First-principles data

the first transition state in the aqueous cleavage of the Ge-Si bond of Ge(SiH3)(OH)2-SiH3 (a cluster model of SiGe) by HF, 3 further explicit waters, etchant at 1 mol/L, associative path; at this point: Ge-F forms and 2 H transfers by B3LYP-D4/C-PCM -> Ge-Si distance (bond to the leaving group) 2.387 Å, magnitude of the imaginary frequency 644 cm-1, Ge-F distance (forming bond) 2.518 Å, angle between the forming bond and the bond to the leaving group 75 degrees
first transition state in the aqueous oxidation of the Ge-Si bond of GeH(SiH3)(OH)-SiH3 (a cluster model of SiGe) by HO2⁻, 3 further explicit waters, etchant at 1 mol/L, multistep oxidation; at this point: Si-O forms by B3LYP-D4/C-PCM (remark: the vibrations don't confirm a saddle) -> Ge-Si distance (bond to the leaving group) 2.399 Å, magnitude of the imaginary frequency 25 cm-1